| Formula | Space group | Theory | Result | lab value |
|---|---|---|---|---|
| ordered GaAs0.75P0.25 | P-43m, #215 | r²SCAN | rate of change of band-gap energy with temperature at 300 K -0.40 meV/K; zero-point renormalization of the band gap -74 meV; vibrational correction to the energy gap at 300 K including zero-point motion -151 meV; band gap shift ΔEg at 300 K relative to 0 K -77 meV; average high-frequency dielectric constant ε∞ 10.90 | GaAs0.75P0.25 (alloy, F-43m): electronic permittivity 10.291 (single crystal, 300 K, infrared optical measurement) |
| chalcopyrite ZnSiAs2 | I-42d | r²SCAN | rate of change of band-gap energy with temperature at 300 K -0.34 meV/K; zero-point renormalization of the band gap -51 meV; vibrational correction to the energy gap at 300 K including zero-point motion -123 meV; band gap shift ΔEg at 300 K relative to 0 K -72 meV; average high-frequency dielectric constant ε∞ 11.00 | electronic permittivity 10.308 (in the basal plane) |
| α-B | R-3m | r²SCAN | electron-phonon contribution to the band gap temperature coefficient at 300 K (fixed lattice) -0.21 meV/K; band gap ZPR at fixed lattice parameters -192 meV; phonon-induced band gap shift at 300 K (fixed lattice, including zero-point motion) -217 meV | - |
| O12 W1 Y6 | R-3, #148 | r²SCAN | lattice dilation term of the bandgap temperature coefficient at 300 K 0.04 meV/K; zero-point lattice expansion (ZPLE) contribution to the band gap ZPR 13 meV; band gap shift at 300 K due to zero-point and thermal lattice expansion 21 meV | - |
| ordered Sn0.25Ge0.75O2 | Immm, #71 | r²SCAN | electron-phonon contribution to the band gap temperature coefficient at 300 K (fixed lattice) -0.33 meV/K; band gap ZPR at fixed lattice parameters -356 meV; phonon-induced band gap shift at 300 K (fixed lattice, including zero-point motion) -400 meV | - |
| 3C-SiC | F-43m | r²SCAN | electron-phonon contribution to the band gap temperature coefficient at 300 K (fixed lattice) -0.18 meV/K; band gap ZPR at fixed lattice parameters -187 meV; phonon-induced band gap shift at 300 K (fixed lattice, including zero-point motion) -212 meV | - |
| β-gallium oxide | C2/m, #12 | r²SCAN | rate of change of band-gap energy with temperature at 300 K -0.84 meV/K; zero-point renormalization of the band gap -554 meV; vibrational correction to the energy gap at 300 K including zero-point motion -684 meV; band gap shift ΔEg at 300 K relative to 0 K -130 meV; average high-frequency dielectric constant ε∞ 3.80 | electronic permittivity 3.57 (β) |
| SrZnO2 (strontium zinc oxide) | Pnma, #62 | r²SCAN | rate of change of band-gap energy with temperature at 300 K -0.73 meV/K; zero-point renormalization of the band gap -427 meV; vibrational correction to the energy gap at 300 K including zero-point motion -550 meV; band gap shift ΔEg at 300 K relative to 0 K -123 meV; average high-frequency dielectric constant ε∞ 3.90 | - |
| As1 Rh1 S1 | Pca2_1, #29 | r²SCAN | electron-phonon contribution to the band gap temperature coefficient at 300 K (fixed lattice) -0.31 meV/K; band gap ZPR at fixed lattice parameters -64 meV; phonon-induced band gap shift at 300 K (fixed lattice, including zero-point motion) -121 meV | - |
| O8 Sn3 Ti1 | Immm, #71 | r²SCAN | lattice dilation term of the bandgap temperature coefficient at 300 K -0.05 meV/K; zero-point lattice expansion (ZPLE) contribution to the band gap ZPR -30 meV; band gap shift at 300 K due to zero-point and thermal lattice expansion -36 meV | - |
| ordered Mg0.25Cd0.75Te | P-43m, #215 | r²SCAN | electron-phonon contribution to the band gap temperature coefficient at 300 K (fixed lattice) -0.41 meV/K; band gap ZPR at fixed lattice parameters -48 meV; phonon-induced band gap shift at 300 K (fixed lattice, including zero-point motion) -147 meV | - |
| alpha-quartz SiO2 | P3221 | r²SCAN | electron-phonon contribution to the band gap temperature coefficient at 300 K (fixed lattice) -0.74 meV/K; band gap ZPR at fixed lattice parameters -714 meV; phonon-induced band gap shift at 300 K (fixed lattice, including zero-point motion) -836 meV | - |
| Ruddlesden-Popper barium orthostannate | I4/mmm, #139 | r²SCAN | rate of change of band-gap energy with temperature at 300 K -1.10 meV/K; zero-point renormalization of the band gap -476 meV; vibrational correction to the energy gap at 300 K including zero-point motion -667 meV; band gap shift ΔEg at 300 K relative to 0 K -191 meV; average high-frequency dielectric constant ε∞ 4.00 | - |
| wurtzite-derived Zn2PN3 | - | r²SCAN | lattice dilation term of the bandgap temperature coefficient at 300 K -0.10 meV/K; zero-point lattice expansion (ZPLE) contribution to the band gap ZPR -58 meV; band gap shift at 300 K due to zero-point and thermal lattice expansion -73 meV | - |
| Zn2InPN4 | Pmn21 | r²SCAN | rate of change of band-gap energy with temperature at 300 K -0.42 meV/K; zero-point renormalization of the band gap -266 meV; vibrational correction to the energy gap at 300 K including zero-point motion -334 meV; band gap shift ΔEg at 300 K relative to 0 K -68 meV; average high-frequency dielectric constant ε∞ 5.40 | - |
| ordered CdTe0.5Se0.5 | I-42d, #122 | r²SCAN | lattice dilation term of the bandgap temperature coefficient at 300 K -0.02 meV/K; zero-point lattice expansion (ZPLE) contribution to the band gap ZPR -8 meV; band gap shift at 300 K due to zero-point and thermal lattice expansion -9 meV | - |
| Sc2WO6 | P42/mnm | r²SCAN | lattice dilation term of the bandgap temperature coefficient at 300 K -0.04 meV/K; zero-point lattice expansion (ZPLE) contribution to the band gap ZPR -17 meV; band gap shift at 300 K due to zero-point and thermal lattice expansion -22 meV | - |
| half-Heusler ScNiSb | - | r²SCAN | rate of change of band-gap energy with temperature at 300 K -0.18 meV/K; zero-point renormalization of the band gap -33 meV; vibrational correction to the energy gap at 300 K including zero-point motion -68 meV; band gap shift ΔEg at 300 K relative to 0 K -35 meV; average high-frequency dielectric constant ε∞ 16.60 | - |
| orthorhombic potassium thioantimonate | - | r²SCAN | electron-phonon contribution to the band gap temperature coefficient at 300 K (fixed lattice) -1.43 meV/K; band gap ZPR at fixed lattice parameters -306 meV; phonon-induced band gap shift at 300 K (fixed lattice, including zero-point motion) -589 meV | - |
| β-GaAlO3 | - | r²SCAN | rate of change of band-gap energy with temperature at 300 K -0.69 meV/K; zero-point renormalization of the band gap -648 meV; vibrational correction to the energy gap at 300 K including zero-point motion -745 meV; band gap shift ΔEg at 300 K relative to 0 K -97 meV; average high-frequency dielectric constant ε∞ 3.30 | - |
| ordered GaAs0.25P0.75 | P-43m, #215 | r²SCAN | electron-phonon contribution to the band gap temperature coefficient at 300 K (fixed lattice) -0.35 meV/K; band gap ZPR at fixed lattice parameters -63 meV; phonon-induced band gap shift at 300 K (fixed lattice, including zero-point motion) -134 meV | - |
| chalcopyrite zinc germanium arsenide | I-42d, #122 | r²SCAN | lattice dilation term of the bandgap temperature coefficient at 300 K -0.15 meV/K; zero-point lattice expansion (ZPLE) contribution to the band gap ZPR -29 meV; band gap shift at 300 K due to zero-point and thermal lattice expansion -56 meV | - |
| luzonite-type In0.25Ga0.75P | P-43m, #215 | r²SCAN | lattice dilation term of the bandgap temperature coefficient at 300 K -0.06 meV/K; zero-point lattice expansion (ZPLE) contribution to the band gap ZPR -19 meV; band gap shift at 300 K due to zero-point and thermal lattice expansion -26 meV | - |
| Ag2O3 (silver(III) oxide) | Fdd2, #43 | r²SCAN | lattice dilation term of the bandgap temperature coefficient at 300 K -0.03 meV/K; zero-point lattice expansion (ZPLE) contribution to the band gap ZPR -13 meV; band gap shift at 300 K due to zero-point and thermal lattice expansion -17 meV | - |